| crystal | case | method | remark | result |
|---|---|---|---|---|
| CH3CCHCCH3 adsorbed on Al/Ir-terminated IrAl(110) | - | RPBE//rev-vdW-DF2 | the same calculation in rev-vdW-DF2 missed its lab check | E_form using CH4 gas and H2 gas as references 5.37 eV |
| SiI2N(C(CH3)(NCH3))(CH3) adsorbed on Si-terminated MnP-type RhSi(011) (axes b < a < c) | - | r2SCAN+rVV10//rev-vdW-DF2 | the same calculation in rev-vdW-DF2 missed its lab check; some starts fell apart, so it may be short-lived | formation energy against CH4(g), NH3(g), SiH4(g), HI(g) and H2(g) 0.07 eV |
| Rh(CH3C(O)CHC(CH2)O)(acac) adsorbed on Rh(111) | acac: acetylacetonate | RPBE//rev-vdW-DF2 | the same calculation in rev-vdW-DF2 missed its lab check | formation energy (reference phases: Rh(s), CH4(g), H2O(g), H2(g)) 14.21 eV |
| CHCHCHC(CH)CHC on CN/Ru(0001) at a precoverage of 2.0 CN/nm² | 1.02 nm² cell | r2SCAN+rVV10//rev-vdW-DF2 | the same calculation in rev-vdW-DF2 missed its lab check on clean surfaces | E_form using CH4 gas and H2 gas as references 6.69 eV; ΔΔE_ads vs. clean surface (positive = weaker binding) 0.18 eV |
| fluorine incorporated in place of oxygen in the amorphous InGaZnO4 network | at an O site originally bonded to Ga at 1.82 Å, In at 2.10 Å, In at 2.11 Å, Fermi level at the conduction band minimum, against ½F2 and ½O2 | r²SCAN | a learned potential made the glass; not checked against measurements; one site in one model | E_f (q = +1) -1.38 eV |
| dmap adsorbed on Si-terminated NiSi2(111) | dmap: 1-dimethylamino-2-propoxide | RPBE//rev-vdW-DF2 | the same calculation in rev-vdW-DF2 missed its lab check | formation energy relative to CH4(g), H2O(g), NH3(g) and H2(g) 5.08 eV |
| interstitially incorporated N2 molecule in amorphous gallium-zinc oxide (Ga:Zn molar ratio of 1:2) | at a site beside a void where it rests at charge 0 as an N2 molecule, with N bonded to no metal, and N bonded to no metal, Fermi level at the conduction band minimum, against N2 gas | r²SCAN | a learned potential made the glass; not checked against measurements; without dispersion; one site in one model; includes a lasting rearrangement of the glass | E_f (q = 0) 0.13 eV |
| CH2CHC adsorbed on Co(0001) | - | r2SCAN+rVV10//rev-vdW-DF2 | the same calculation in rev-vdW-DF2 missed its lab check | E_form using CH4 gas and H2 gas as references 3.49 eV |
| Al(dmap) adsorbed on Ni(111) | dmap: 1-dimethylamino-2-propoxide | optB88-vdW//rev-vdW-DF2 | the same calculation in rev-vdW-DF2 missed its lab check | formation energy w.r.t. Al(s) + CH4(g) + H2O(g) + NH3(g) + H2(g) 1.01 eV |
| SiClF2 adsorbed on Mo/Si-terminated tetragonal MoSi2(110) | - | optB88-vdW//rev-vdW-DF2 | the same calculation in rev-vdW-DF2 missed its lab check | formation energy relative to HF(g), SiH4(g), HCl(g) and H2(g) -4.82 eV |
| CHCHCH adsorbed on δ-Ni2Si(100) (b < a < c setting) with Ni termination | - | rev-vdW-DF2 | this method missed its lab check | E_form using CH4 gas and H2 gas as references 3.17 eV |
| MoCpN(CO) adsorbed on Mo(110) | - | optB88-vdW//rev-vdW-DF2 | the same calculation in rev-vdW-DF2 missed its lab check | formation energy w.r.t. Mo(s) + CH4(g) + H2O(g) + NH3(g) + H2(g) 3.31 eV |
| NiCl on Al/Ni-terminated NiAl(110) in the presence of preadsorbed Al(CH3) (7.5 × 10¹⁴ cm⁻²) | 0.94 nm² cell | RPBE//rev-vdW-DF2 | the same calculation in rev-vdW-DF2 missed its lab check on clean surfaces; the layer rearranges into a higher form than its reference, and a lower one may exist; an adsorbed state may be short-lived | formation energy, ΔE_form, using solid Ni, HCl gas and H2 gas as references 0.36 eV; ΔΔE_ads vs. clean surface (positive = weaker binding) 0.58 eV |
| N dopant at the O site of amorphous In-Zn-O with cation ratio In:Zn = 1:5 | mean over 3 sites with 1 In + 3 Zn around the defect's anion, Fermi level at the conduction band minimum, against ½N2 and ½O2 | HSE06 | a learned potential made the glass; not checked against measurements, and a related check on crystals missed | E_f (q = -1) 3.95 eV |
| H interstitial near the amorphous HfO2/amorphous InGaZn4O7 interface | 0.7 Å into the amorphous HfO2 from interface 2, bonded to 1 O at charge +1, bonded to 1 In + 1 Zn at charge -1, Fermi level at the VBM of amorphous InGaZn4O7, against H2 molecules | HSE06 | one site in one model; its depth differs with its charge; not checked against measurements | E_f (q = -1) 3.44 eV |
| adsorbed Al(CH2CHCH2) on Al/Co-terminated CoAl(110) | - | RPBE//rev-vdW-DF2 | the same calculation in rev-vdW-DF2 missed its lab check | formation energy, ΔE_form, using solid Al, CH4 gas and H2 gas as references 2.50 eV |
| Hf(HBr)(NH)Br adsorbed on Hf/N-terminated HfN(100) | - | RPBE//rev-vdW-DF2 | the same calculation in rev-vdW-DF2 missed its lab check; the program warned about an electronic state | formation energy (reference phases: Hf(s), HBr(g), NH3(g), H2(g)) -2.58 eV |
| adsorbed Co(PF3)4 on Co/Si-terminated CoSi(100) | - | r2SCAN+rVV10//rev-vdW-DF2 | the same calculation in rev-vdW-DF2 missed its lab check; some starts fell apart, so it may be short-lived; the slab's lower magnetic state isn't used | formation energy (reference phases: Co(s), HF(g), PH3(g), H2(g)) -9.17 eV |
| AlH3Cl on Al-terminated Al3Ta(110) | - | RPBE//rev-vdW-DF2 | the same calculation in rev-vdW-DF2 missed its lab check | formation energy, ΔE_form, using solid Al, HCl gas and H2 gas as references -1.72 eV |
| isolated Cu adatom on an (110)-oriented fcc Cu surface | in a larger cell of 160 sites, ideal cut | r²SCAN | not checked against measurements | energy of formation, E_f, measured from the bulk 0.30 eV |
| Cl on O's site in amorphous In-Ga oxide (In:Ga = 3:1) | at an O site originally bonded to Ga at 1.84 Å, Ga at 1.88 Å, In at 2.18 Å, Fermi level at the conduction band minimum, against ½Cl2 and ½O2 | r²SCAN | a learned potential made the glass; not checked against measurements; one site in one model; the ion has left its site, so it's more like an interstitial near a neutral vacancy; in a larger cell the conduction band may take its electrons | E_f (q = -1) 3.68 eV |
| an O vacancy holding one H in amorphous In-Ga-Zn oxide (In:Ga:Zn = 2:3:1) | mean over 3 sites with 1 In + 2 Ga + 1 Zn around the site, Fermi level at the conduction band minimum, against ½O2 and ½H2 | HSE06 | a learned potential made the glass; not checked against measurements | E_f (q = +1) 3.42 eV |
| fluorine interstitial (F_i) in amorphous In-Zn oxide with In:Zn = 2:1 | at a site where it rests at charge -1 as a fluoride ion, with F bonded to In at 2.17 Å, In at 2.24 Å, Fermi level at the conduction band minimum, against ½F2 | HSE06 (relaxed in HSE06) | a learned potential made the glass; not checked against measurements; one site in one model | E_f (q = -1) -2.40 eV |
| interstitial Cl in a non-crystalline In-Ga-Zn mixed oxide (In:Ga:Zn = 5:1:6 by moles of metal) | at a site where it rests at charge -1 as a chloride ion, with Cl bonded to Zn at 2.32 Å, Zn at 2.38 Å, In at 2.97 Å, Fermi level at the conduction band minimum, against ½Cl2 | HISS | a learned potential made the glass; not checked against measurements; one site in one model | E_f (q = -1) -0.89 eV |
| F on O's site in amorphous In-Ga-Zn oxide (In:Ga:Zn = 1:3:2) | at an O site originally bonded to Ga at 1.84 Å, Ga at 1.85 Å, Zn at 1.99 Å, Fermi level at the conduction band minimum, against ½F2 and ½O2 | DD-PBE0 | a learned potential made the glass; not checked against measurements; one site in one model | E_f (q = +1) 0.54 eV |
| Ti(CH3C(CH3)O) adsorbed on Al-terminated γ-TiAl(110) | - | RPBE//rev-vdW-DF2 | the same calculation in rev-vdW-DF2 missed its lab check; may include the slab's own magnetism | formation energy (reference phases: Ti(s), CH4(g), H2O(g), H2(g)) 2.30 eV |
| SiClCH3(ads) on Si-terminated WSi2(112), tetragonal phase | - | optB88-vdW//rev-vdW-DF2 | the same calculation in rev-vdW-DF2 missed its lab check | formation energy relative to CH4(g), SiH4(g), HCl(g) and H2(g) -1.43 eV |
| Nb(CH2) adsorbed on Si-terminated NbSi2(10-12) | - | RPBE//rev-vdW-DF2 | the same calculation in rev-vdW-DF2 missed its lab check | formation energy, ΔE_form, using solid Nb, CH4 gas and H2 gas as references 0.99 eV |
| adsorbed Al(C2H5)3Cl on Al/Rh-terminated RhAl(110) | - | optB88-vdW//rev-vdW-DF2 | the same calculation in rev-vdW-DF2 missed its lab check | formation energy (reference phases: Al(s), CH4(g), HCl(g), H2(g)) 1.66 eV |
| interstitial F in a non-crystalline In-Ga-Zn mixed oxide (In:Ga:Zn = 1:2:1 by moles of metal) | at a site where it rests at charge -1 as a fluoride ion, with F bonded to Ga at 2.16 Å, Zn at 2.17 Å, In at 2.31 Å, Fermi level at the conduction band minimum, against ½F2 | DD-PBE0 | a learned potential made the glass; not checked against measurements; one site in one model; includes a lasting rearrangement of the glass | E_f (q = -1) -3.48 eV |
| vacant O site near the interface of SiO2 on Si3N4 | 0.2 Å into the amorphous Si3N4 from interface 1, at a site bonded to 2 Si, Fermi level at the VBM of amorphous Si3N4, against O2 molecules | HSE06 | one site in one model; the carrier is trapped on other atoms nearby; not checked against measurements | E_f (q = -1) 8.55 eV |
| Ru(dmbd) adsorbed on Ru/Si-terminated CsCl-type RuSi(110) | dmbd: 2,3-dimethylbutadiene | rev-vdW-DF2 | this method missed its lab check | formation energy, ΔE_form, using solid Ru, CH4 gas and H2 gas as references 5.04 eV |